First-principles data

According to HSE06, Pd3Cu (space group I4/mmm) has a wavenumber of the lowest-lying optical phonon at the Brillouin zone centre (negative if imaginary) of 131.8 cm-1.